{"formula": "CoSi", "sg": "P213", "case": "randomly placed B atoms on Si sites, 3.1 per 100 lattice sites, or 6% of the Si sites, begun with parallel moments", "xc": "PBEsol", "density [g/cm³]": 6.86, "volume change from the perfect crystal with as many sites (uncertain by 0.5 points or more) [%]": -1.4}
{"formula": "strontium and tungsten co-doped Hf₀.₅Zr₀.₅O₂, monoclinic P21/c polymorph, 6.25% and 6.25% of cation sites respectively", "case": "fully relaxed, single Hf₁₄Zr₁₄Sr₂W₂O₆₄ SQS", "xc": "r²SCAN+rVV10", "density [g/cm³]": 7.909, "effective polar phonon frequency [cm-1]": 327}
{"formula": "NiAl (nickel monoaluminide)", "sg": "#221", "case": "randomly distributed Ru_Ni substitutional defects, 11.8 defects per 100 lattice sites, i.e. 24% of the Ni sublattice", "xc": "PBEsol", "density [g/cm³]": 6.55, "volume change from the perfect crystal with as many sites (uncertain by 0.5 points or more) [%]": 3.9}
{"formula": "Ge-substituted Hf₀.₇₅Zr₀.₂₅O₂ (monoclinic, P21/c) with a Ge cation fraction of 6.25%", "case": "fully relaxed, single Hf₂₃Zr₇Ge₂O₆₄ SQS", "xc": "r²SCAN+rVV10", "density [g/cm³]": 8.944, "effective polar phonon frequency [cm-1]": 343}